[HSE06] Ga2Ca3O6 in P21: magnetic moment = 0.00 μB per atom